DFT results

| Compound | Space group | System | Method | Remark | Formation energy [eV per atom] |
|---|---|---|---|---|---|
| ordered Hg0.5Zn0.5S0.5Se0.5 | No. 6 | - | HSE06 | - | -0.57 |
| Sr2CaIr | No. 62 | - | r2SCAN | - | -0.23 |
| YNi2Sb2 | No. 129 | - | r2SCAN+rVV10 | - | -0.62 |
| Sc3InSi4O14 | R-3m | - | r2SCAN | - | -3.16 |
| ordered Mg0.2Zn0.8Rh | No. 123 | - | HSE06 | doubtful: it includes the strain energy of another functional's geometry | -0.55 |
| SrY2O4 | No. 63 | - | r2SCAN+D3(BJ) | - | -3.66 |
| NaGaSe2 | No. 122 | - | HSE06 | - | -0.99 |
| ordered Ba0.5Ca0.5PbSn2O6 | No. 123 | - | r2SCAN | - | -2.00 |
| VFe2S4 | No. 6 | - | LDA | doubtful: it includes the strain energy of another functional's geometry | -0.83 |
| CaInAs | P4/nmm | - | r2SCAN+SOC | doubtful: it includes the strain energy of another functional's geometry | -0.89 |
| Ba2Ir2BGe2 | No. 12 | - | r2SCAN-L | doubtful: it includes the strain energy of another functional's geometry | -0.69 |
| Ni5Co6 | C2/m | - | HSE06 | doubtful: it includes the strain energy of another functional's geometry | -0.08 |
| ordered LuSe0.25S0.75 | No. 221 | - | HSE06 | - | -1.91 |
| PdPtPTe3 | No. 12 | - | MACE-MPA-0 (machine-learned potential) | - | -0.27 |
| Tl5InS4 | C2/m | - | rev-vdW-DF2 | - | -0.47 |
| PbBi2S4 | No. 166 | ultrathin sheet, 1 layer | rVV10 | - | -0.50 |
| LaBi3In4O12 | No. 6 | - | r2SCAN-L | doubtful: it includes the strain energy of another functional's geometry | -1.84 |
| La2Pd3Zn6 | No. 189 | - | PBEsol | - | -0.48 |
| ordered Bi2Te0.5S2.5 | No. 31 | - | MACE-MPA-0 (machine-learned potential) | doubtful: it includes the strain energy of another functional's geometry | -0.30 |
| CuNiZn2Si | No. 10 | - | HSE06 | - | -0.19 |
| A15 W3Si | Pm-3n | - | PBEsol | - | -0.11 |
| NbNiAs | No. 62 | - | r2SCAN | - | -0.59 |
| Ca2MgAu | No. 123 | - | SG4 | doubtful: it includes the strain energy of another functional's geometry | -0.38 |
| HgGeSb2 | I-42d | - | PBEsol | - | 0.10 |